As measured, Fe3Al (DO3, Fm-3m) has an ordered moment of 2.16 μB (for Fe, 298 K, Fe_II site (8 Fe neighbours), spin moment, neutron diffraction). As measured, Fe3Al (phase not stated) has a saturation magnetisation of 1.4 T (13 wt% Al).
Task: estimate the DFT-r2SCAN result for triiron aluminide (Fe$_{3}$Al) [I4/mmm].
Answer: largest atomic moment 2.64 μB, magnetisation 1.78 T, size of the spin polarisation at Fermi level 34 % and lead of parallel spins over the best other order 150 meV per magnetic atom

Q: What does DFT-r2SCAN give for Ni$_{3}$(O$_{2}$)$_{4}$ [R-3]?
A: The energy of formation is -0.56 eV per atom.